Calculated properties

Crystal & Symmetry & System & Method & Energy of formation [eV/atom] & experiment \\
\hline
K$_{6}$Cu$_{3}$MnTa$_{2}$Se$_{4}$S$_{8}$ & Fddd, #70 & - & r2SCANh & -1.1 & - \\
wurtzite silver monoiodide & - & - & DFT (r2SCAN) & -0.3 & formation enthalpy -14.91 kcal/mol, or -0.3233 eV/atom (iodargyrite, 298 K) \\
BiRh2Te3 & P-3m1 & - & r2SCAN+D4 & -0.4 & - \\
Cs$_{2}$PbZnO$_{4}$ (cesium lead zinc oxide) & Pca2$_{1}$, #29 & no spin & DFT (r2SCAN) & -1.4 & - \\
OsGa2 & Fddd & - & DFT (r2SCAN) & -0.2 & - \\
TlRh$_{2}$O$_{4}$ (thallium rhodium oxide) & Pnma, #62 & - & DFT (r2SCAN) & -0.8 & - \\
GdLu$_{7}$Mo$_{12}$O$_{48}$ (gadolinium lutetium molybdenum oxide) & P1, #1 & - & DFT (r2SCAN) & -2.7 & - \\
AgMg$_{23}$W$_{7}$TcO$_{48}$ & P1, #1 & - & r2SCANh & -2.6 & - \\
Sc$_{6}$B$_{8}$NCl & R3m, #160 & - & DFT (r2SCAN) & -1.1 & - \\
Pb$_{8}$Tb$_{18}$MnI$_{18}$ (lead terbium manganese iodide) & Cm, #8 & - & r2SCAN+rVV10 & -1.2 & - \\
K8FeSb7S16 & C2 & - & r2SCAN+rVV10 & -0.9 & - \\
W$_{2}$Ru$_{5}$GeB$_{2}$ & P4/mbm, #127 & - & DFT (r2SCAN) & -0.3 & - \\
SmZnAsO & P4/nmm, #129 & - & hybrid DFT (HSE06) & -1.9 & - \\
Ni4Cu2Be3Si3 & P21 & - & DFT (r2SCAN) & -0.3 & - \\
CsPd14AgBS2 & P1 & - & DFT (r2SCAN) & -0.2 & - \\
C14 Laves phase Mg$_{2}$Cu$_{3}$Si & - & - & DFT (r2SCAN) & -0.2 & - \\
Y2S3 & Fddd & - & r2SCANh & -2.4 & Y2S3 (P21/m): formation enthalpy -1180 kJ/mol (298 K) \\
Dy$_{2}$O$_{3}$ (dysprosium sesquioxide) & R$\bar{3}$c, #167 & - & DFT (r2SCAN) & -3.9 & Dy2O3 (Ia-3): formation enthalpy -1863.1 kJ/mol (298 K) \\
AgAu$_{2}$TaTe$_{4}$ (silver gold tantalum telluride) & Pma2, #28 & - & r2SCAN+rVV10 & -0.2 & - \\
MgNi$_{2}$O$_{4}$ (magnesium nickel oxide) & I4$_{1}$/amd, #141 & - & r2SCAN+U & -1.6 & - \\
NaCuO$_{2}$ (sodium cuprate(III)) & C2/m, #12 & - & r2SCAN+U & -1.1 & - \\
Co$_{47}$RuSi$_{23}$B & Pm, #6 & - & DFT (r2SCAN) & -0.3 & - \\
Ti$_{3}$Cu$_{4}$Sn$_{4}$ intermetallic & P$\bar{4}$3m, #215 & - & DFT (r2SCAN) & -0.2 & - \\
RbSr$_{2}$CmSn$_{12}$O$_{16}$ & P3, #143 & - & DFT (r2SCAN) & -1.8 & - \\
Bi6TiO14 & R32 & - & DFT (r2SCAN) & -1.3 & - \\
FeSiB & C2/m, #12 & - & DFT (r2SCAN) & -0.2 & - \\
ReTcTe$_{4}$ (rhenium technetium telluride) & P$\bar{1}$, #2 & - & vdW-DF-cx & -0.2 & - \\
MgCdAlSi$_{2}$N$_{5}$ & P2$_{1}$, #4 & - & hybrid DFT (HSE06) & -1.0 & - \\
Hf3HgB5H & P-3m1 & - & DFT (r2SCAN) & -0.8 & - \\
ZnIn(PO$_{4}$)(SO$_{4}$) & I$\bar{4}$m2, #119 & - & DFT (r2SCAN) & -1.8 & - \\
MnCo5Pt4 & P-1 & - & DFT (r2SCAN) & -0.2 & - \\
Si$_{3}$PH & P3m1, #156 & - & r2SCAN+rVV10 & 0.0 & - \\